RPBE ΔSCF on r2SCAN+rVV10 geometries gives a surface Ru atom (bonded to 9 Ru, and to Hf of the adsorbate; level with the adsorbate-free surface's top heavy atom) beside intact adsorbed HfCl4 on bare Ru(0001) (coverage 0.99 per nm²) (remark: its lab check passed, but had no case like this) a Ru 3d5/2 binding energy (referenced to the Fermi level, calibrated to one measured line) of 279.53 eV and a Ru 3d5/2 BE shift from the substrate signal of -0.46 eV.
r2SCAN ΔSCF on r2SCAN+rVV10 geometries predicts that a surface Ru atom (bonded to H, 6 Al and 4 Ru, and to C and Ru of the adsorbate; 0.1 Å above the adsorbate-free surface's top heavy atom) beside intact adsorbed Ru(EtCp)2 on bare RuAl(110) (coverage 1.00 per nm²) (remark: its lab check passed, but had no case like this; partly dissociated, with a bond stretched by over 18%; its calibration, in a metal, may not carry over; at best metastable, as a reacted form is lower) has a Ru 3d5/2 binding energy (referenced to the Fermi level, calibrated to one measured line) of 278.97 eV.